Calculated properties

* Zn vacancy with added 2 H near the interface of amorphous Al2O3 on ZnO(11-20), 2.3 Å from interface 1 on the ZnO side: HISS (remark: one site in one model; shallow levels aren't counted) stable charge with the Fermi level at the VBM of ZnO 2 e, stable charge with the Fermi level at the CBM of ZnO 0.00 e